{"compound": "wurtzite AlN", "space_group": "P63mc", "system": "vacancy of Al, net spin 1 μB at charge -2 and 0 μB at charge -3, in a metastable form at charge -2", "method": "r²SCAN", "remark": "such energies were too low in their lab check", "vertical emission energy if radiative (electron capture at charge -2) [eV]": 1.89, "vertical photoionization energy (electron release from charge -3) [eV]": 3.03, "vertical emission energy if radiative (hole capture at charge -3) [eV]": 1.88, "vertical photoionization energy (hole release from charge -2) [eV]": 3.01}
{"compound": "gas-phase reaction MnEt(CO)5 → MnEt(CO)4 + CO", "method": "a collision-limit estimate on CCSD(T)//PBE0-D3(BJ)", "remark": "not checked against measurements", "log10 of an upper bound on the high-pressure rate constant in s⁻¹ (200 °C)": 7.8, "log10 of an upper bound on the high-pressure rate constant in s⁻¹ (300 °C)": 9.5, "log10 of an upper bound on the high-pressure rate constant in s⁻¹ (400 °C)": 10.7}
{"compound": "L11 PtCu", "system": "r2SCAN lattice parameters and atomic positions", "method": "LAK + Boltzmann transport with a constant mean free path", "remark": "not checked against measurements", "transverse orbital magnetoresistance Δρ/ρ (averaged over three axes, with field times mean free path at 100 T nm) [%]": 0.60, "transverse orbital magnetoresistance Δρ/ρ (averaged over three axes, with field times mean free path at 1000 T nm) [%]": 19, "longitudinal orbital magnetoresistance Δρ/ρ (averaged over three axes, with field times mean free path at 100 T nm) [%]": 0.085, "longitudinal orbital magnetoresistance Δρ/ρ (averaged over three axes, with field times mean free path at 1000 T nm) [%]": 3.1}
{"compound": "nickel monoaluminide", "space_group": "Pm3̄m, cubic", "system": "substrate-free layer, 0.4 nm thick, parallel to the (110) plane, thickness of 2 atomic planes", "method": "r²SCAN", "remark": "not checked against measurements", "excess energy over the bulk crystal (0 K) [eV/atom]": 0.669, "excess energy per nominal surface area (0 K) [J/m²]": 1.85}
{"compound": "interstitial O at the asymmetric 61.9° grain boundary (1 -5 5)/(-7 -1 1) (Σ17) in bcc Mo", "system": "site ranked 45 of 60 from the most stable by a learned potential, 0.71 solute atoms per nm²", "method": "r²SCAN", "shortest O-Mo distance [Å]": 1.96, "Bader charge of the O solute [e]": -1.29, "Voronoi volume of the O solute [Å³]": 9.7}
{"compound": "Al₀.₇₅Sc₀.₂₅N (wurtzite), Ge content 12.5% of cation sites, compensating cation vacancies 4.17% of cation sites", "system": "unstressed single-domain crystal, disorder represented by a single Al₂₈Sc₁₂Ge₆N₄₈ quasirandom cell", "method": "DFT-LDA", "remark": "not checked against measurements", "piezoelectric constant e33 [C/m²]": 2.34, "piezoelectric constant e31 [C/m²]": -0.51, "piezoelectric constant e15 [C/m²]": -0.30, "piezoelectric constant e31,f of a clamped film [C/m²]": -1.68}
{"compound": "the gas-phase dissociation InH3(NH3)⁺ (in loosely held pieces) → InH3 + NH3⁺", "method": "ωB97M-V//ωB97X-D3(BJ)", "remark": "not checked against measurements", "dissociation energy at 0 K [eV]": 2.84}
{"compound": "Ru(chd)(CO)3 adsorbed on Ru(0001) precovered with 1.3 chd per nm²", "system": "1.59 nm² cell, chd: 1,3-cyclohexadiene", "method": "RPBE//rev-vdW-DF2", "remark": "the same calculation in rev-vdW-DF2 missed its lab check on clean surfaces; the search may have missed a lower arrangement of the layer", "adsorption energy (negative if bound) [eV]": -0.84, "change in adsorption energy from the clean surface (positive if weaker) [eV]": 0.35}
{"compound": "otherwise H-covered Si(001)-2×1", "system": "reaction Si3H8(g) → Si2H5* + SiH3* (dissociative adsorption) at the two atoms of one dimer (bare Ge and bare Ge), 2.36 nm² cell", "method": "transition-state theory on r2SCAN+rVV10", "remark": "this method missed its lab check on barriers", "log10 of the rate of crossing the barrier in s⁻¹ (from the gas at 1 Torr, per free site, 400 °C)": 0.7, "log10 of the rate of crossing the barrier in s⁻¹ (from the gas at 1 Torr, per free site, 600 °C)": 0.6, "log10 of the rate of crossing the barrier in s⁻¹ (from the gas at 1 Torr, per free site, 800 °C)": 0.6, "log10 of the rate of crossing the barrier in s⁻¹ (from the gas at 1 Torr, per free site, 1000 °C)": 0.6, "log10 of the rate constant of crossing the barrier in s⁻¹ (from the adsorbed state, 400 °C)": 8.3, "log10 of the rate constant of crossing the barrier in s⁻¹ (from the adsorbed state, 600 °C)": 9.0}
{"compound": "twin boundary with (431) boundary plane in MoSi₂ (C11b structure)", "method": "r²SCAN", "radius of the largest interstitial hole, to the nearest nucleus [Å]": 2.23}
{"compound": "Al(iPr-amd) adsorbed on Co(0001)", "system": "iPr-amd: N,N'-diisopropylacetamidinate", "method": "r2SCAN+rVV10//rev-vdW-DF2", "remark": "the same calculation in rev-vdW-DF2 missed its lab check", "formation energy (against Al(s), CH4(g), NH3(g) and H2(g)) [eV]": 4.85}
{"compound": "β-gallium oxide", "space_group": "C2/m, monoclinic", "system": "substitutional Y on the Ga site (Y_Ga), octahedral Ga site, neutral charge state", "method": "HSE", "distance from Y to O (the 3 nearest O) [Å]": 2.14, "stretching force constant between Y and O (the 3 nearest O) [eV/Å²]": 8.8, "distance from Y to O (the 4th nearest O) [Å]": 2.25, "stretching force constant between Y and O (the 4th nearest O) [eV/Å²]": 5.0, "distance from Y to O (the 5th to 6th nearest O) [Å]": 2.28, "stretching force constant between Y and O (the 5th to 6th nearest O) [eV/Å²]": 3.9}